* CoNbTe$_{2}$, Ni substituting for Co in a sheet, 1 in 8: DFT-r2SCAN (remark: doubtful: it includes the strain energy of another functional's geometry) substitution energy E$_{sub}$ -0.60 eV
* gallium (Cmce), substitutional Ge dopant, 1 in 32: DFT-PBEsol substitution energy E$_{sub}$ 0.21 eV
* AlB$_{2}$N$_{3}$ (I$\bar{4}$m2), Si substituting for Al, 1 in 5: DFT-PBEsol substitution energy E$_{sub}$ 2.06 eV
* Ga$_{2}$In$_{3}$La$_{3}$Tl (P3), Cd substituting for Ga (next to 3 In and 6 La), 1 in 6: PET-OMat-S (machine-learned potential) substitution energy E$_{sub}$ 0.52 eV